## NaLiNb2O6 in R3, at 2 GPa
vdW-DF-C09 results
calculated VBM–CBM gap: 2.99 eV

## ZnSnCSe in I212121, -1.5% uniaxial strain along [010]
PBEsol+U results
calculated VBM–CBM gap: 0.00 eV